Calculated properties

non-crystalline SiO2 with 4.1 surface OH groups per square nanometer, reaction [C5H13O2Si]* + Ru(dmbd)(CO)3 → [C5H13O2Si]Ru(dmbd)(CO)2* + CO (Ru(dmbd)(CO)3 = tricarbonyl(2,3-dimethylbutadiene)ruthenium) at a full inhibitor layer of trimethoxy(propyl)silane (bound by Si(nPr)(OMe)3 + H* → SiC5H13O2* + CH4O; 2.8 per nm²), less one molecule per cell,, in-plane cell area 1.45 nm² by r2SCAN+rVV10 (remark: an unconfirmed saddle; one patch of a glass that a learned potential made; the slab has a lower form) -> Bader charge of the reacting O atom at the transition state -1.41 e, Bader charge of the reacting Ru atom at the transition state 0.87 e, Bader charge of the reacting C atom at the transition state 1.08 e